Calculated properties

Calculations on a N_Se center in lead diselenide (Pa3̄, No. 205) (at the defect's most favorable μ limit) with r²SCAN+rVV10 with HSE06 band edges yield a formation energy with Fermi level at valence band top (charge 0) of 2.89 eV, a formation energy with Fermi level at valence band top (charge -1) of 2.90 eV, a formation energy with Fermi level at valence band top (charge -2) of 2.92 eV and a formation energy with Fermi level at valence band top (charge -3) of 2.98 eV.

Calculations on a Sn_In center in Sc₄In₂O₉ (P3̄c1, No. 165) with r²SCAN with HSE06 band edges yield a unpaired electrons (charge +1) of 0.00, a unpaired electrons (charge 0) of 1 and a unpaired electrons (charge -1) of 0.00.

Calculations on a Hᵢ center in Bi₃SbTe₆ (R3̄m, No. 166) (at the defect's most favorable μ limit) with r²SCAN+rVV10 with HSE06 band edges (remark: further charges may be stable) yield a formation energy with Fermi level at valence band top (charge +1) of 1.18 eV and a formation energy with Fermi level at valence band top (charge -1) of 2.43 eV.

With r²SCAN+rVV10, we obtain for the (001) surface of CuC2S2O6F6 (P-1) (ending in 2 F over F) a moment within spheres of topmost atoms (Cu) of 0.74 μB.